First-principles data

Calculations on O on C's site next to Sc on Si's site in 4H-SiC (P63mc) (4H polytype, charge -1, on the C site with 4 Si at 1.88 to 1.90 Å and the Si site with 4 C at 1.88 to 1.89 Å) with r²SCAN (remark: such values missed their lab check) yield a C 1s XPS binding energy shift from the pristine host (initial-state approximation, one atom 2.5 Å away from the defect center) of -1.12 eV, a C 1s ΔBE (initial state, defective minus perfect crystal, 2-atom average at 2.9 Å from the defect center) of -1.26 eV, a C 1s ΔBE (initial state, defective minus perfect crystal, 2-atom average at 3.0 Å from the defect center) of -0.41 eV, a C 1s XPS binding energy shift from the pristine host (initial-state approximation, one atom 3.4 Å away from the defect center) of -0.50 eV and a C 1s ΔBE (initial state, defective minus perfect crystal, 2-atom average at 3.6 Å from the defect center) of -0.21 eV.